First-principles data

LAK predicts that dicalcium cuprate (Ca$_2$CuO$_3$) in Immm (remark: in its own antiferromagnetic order) has a net magnetic moment of 0.00 μB/atom.
LAK predicts that 2-manganese tetraphosphide in P-1 has a net magnetic moment of 0.00 μB/atom.
OFR2 predicts that A15 niobium-germanium has a net magnetic moment of 0.00 μB/atom.
rev-vdW-DF2 predicts that hexagonal lutetium manganite in P6$_3$cm (remark: in its own antiferromagnetic order) has a net magnetic moment of 0.00 μB/atom.
PBE0 predicts that LaV2Al20 in Fd-3m has a net magnetic moment of 0.02 μB/atom.
r2SCANh gives Ga$_3$Ce$_3$Ge$_2$O$_{10}$S$_3$ in P-62c a net magnetic moment of 0.14 μB/atom.
BLYP predicts that kamiokite (Mo$_3$Fe$_2$O$_8$) (remark: in its own antiferromagnetic order) has a net magnetic moment of 0.00 μB/atom.
DFT-LDA gives tetragonal Fe2B in I4/mcm a net magnetic moment of 0.83 μB/atom. In the lab, it shows a saturation moment per atom of 1.27 μB (0 K, absolute saturation).